Calculated properties

Compound & Case & Method & Remark & Energy of the parent bulk crystal relative to the bulk monoclinic (P21/c) phase [meV per cation] \\
\hline
slab model of the orthorhombic Pca21 Hf0.5Zr0.5O2 (100) surface (free-standing, 3 cation layers) & polar c axis, alternating Hf/Zr layers, bare surfaces named for the polarization before relaxation & one-shot HSE06 on r2SCAN+rVV10 orbitals and geometries & not checked against measurements & 66.1 \\
freestanding (111)-oriented nonpolar Pbcn ZrO2 thin film with a thickness of 3 cation layers & indices defined for lattice constants 5.0, 5.6, 5.2 Å, nothing adsorbed & PBEsol on r2SCAN+rVV10 geometries & not checked against measurements & 159.5 \\
a free-standing (111) film of 5 cation layers cut from rhombohedral (R3) HfO2 & indexed on a 5.1 × 5.1 × 5.1 Å cell, with 2 H2O taken up on each face per 44 Å² cell, faces named by its polarization as cut & r2SCAN+rVV10 & not checked against measurements & 189.1 \\